BaIrAl₃ in Imma, orthorhombic, (100) facet by r²SCAN+rVV10 => surface formation energy 1.26 J/m²
Ba₂PtSb₂ in C2/m, monoclinic by r²SCAN+rVV10 => B_0 46 GPa
BiCu3S4 in Pmn21, neutral Cu vacancy by r2SCAN => change in total supercell magnetisation on introducing a vacancy 0.00 μ_B
CaYPt₄Si₄ in P4mm, tetragonal by r2SCAN => atomic volume 17.3 Å³ per atom
CsNdCdTe3 in Cmcm by the study of doping limits (r²SCAN+rVV10, against HSE06's band edges) => E_C − E_F at the n-type doping limit 0.24 eV, Fermi-level limit for hole doping, measured upward from the top of the valence band 0.01 eV, min(n-type doping limit below CBM, p-type doping limit above VBM) 0.01 eV
Ga₂SiSe in I-42d, tetragonal by a search for surface states (r²SCAN) => calculated surface band gap 1.12 eV
GaGeO₃ in P-31m, trigonal by r2SCAN => B_0 137 GPa
RbAu₃Ga₂ in Pnma, orthorhombic by r2SCAN => density ρ 10.17 g/cm^3, decomposition energy ΔE_d (compound minus competing phases) -22 meV per atom, atomisation energy per atom 3.14 eV per atom, density of states at the Fermi energy 0.28 per eV per atom
chalcopyrite CuGaTe₂ by r2SCAN => relative area of the {001} form in the equilibrium morphology 0.0 %
Cu₉Au₅ in R-3m, rhombohedral, (01-15) facet by r2SCAN (remark: perhaps lowered by a distortion) => surface formation energy 1.12 J/m²
Sr₁₆Ge₁₅TaO₄₈ in Fm-3m, cubic by r²SCANh => formation energy per atom -2.50 eV per atom
WRu2 in Immm by r2SCAN => calculated VBM–CBM gap 0.00 eV
ZrGe in Cmcm, orthorhombic, (010) facet by r2SCAN => work function 4.38 eV
ScZrNi₂Sn₂ in R3m, rhombohedral by r2SCAN => atomic volume 19.2 Å³ per atom
Ho₃TaO₇ in C222₁, orthorhombic by r²SCAN, of the electrons alone, at long wavelengths => n_max − n_min 0.044, refr. index 2.051
ScFe4P2 in P42/mnm by r2SCAN => formation energy per atom -0.61 eV per atom
LiScSb in P4/nmm, tetragonal, (001) facet by r²SCAN+rVV10 => surface formation energy 0.90 J/m²
W4Ni2C in Fd-3m by r2SCAN => density ρ 16.17 g/cm^3, decomposition energy ΔE_d (compound minus competing phases) 2 meV per atom, atomisation energy per atom 7.05 eV per atom, density of states at the Fermi energy 0.52 per eV per atom
CoRu₃Ga in Cm, monoclinic by r2SCAN => shear modulus G 95 GPa, Young's modulus 252 GPa
Sc₄ZrN₅ in I4/m, tetragonal by r2SCAN => formation energy per atom -2.17 eV per atom
Sr₂NiNbO₆ in I4/m, tetragonal by r2SCAN => shear modulus G 67 GPa, Young's modulus 178 GPa
AgCd₂InS₄ in Cm, monoclinic by HSE06 => calculated E_g (direct) 1.26 eV, calculated E_g^SOC 1.25 eV
double perovskite Ba₂CaTeO₆, (100) facet by r2SCAN (remark: from the mean of two faces 1.1 eV apart; about 1.4 eV less on a face of like energy) => semi-local DFT electron affinity (EA) 0.77 eV, ionization potential (semilocal DFT) 5.07 eV
FeSi-type CoSi by r²SCAN+rVV10 => elongation of the equilibrium crystal habit 1, flatness of the equilibrium crystal shape 1, area-averaged γ of the equilibrium crystal shape (ECS) 2.502 J/m², formation energy ΔE_f for a 5 nm crystallite -0.299 eV per atom, sphericity of the Wulff shape 0.96